DFT results

We ran r2SCAN+rVV10 on a-In0.68Sn0.26W0.06O1.72 (remark: a learned potential made the glass) and found that its minimum thermal conductivity κ_min at 300 K from the Cahill model is 0.88 W/(m·K), its high-temperature limit of the Cahill-Pohl minimum thermal conductivity is 0.97 W/(m·K), its longitudinal sound velocity is 4.85 km/s and its shear wave speed is 2.43 km/s.
When a-In0.34Zn0.34Ga0.32O1.33 is calculated with DFT (r2SCAN) (remark: a learned potential made the glass), the static dielectric constant ε0 is 13.846.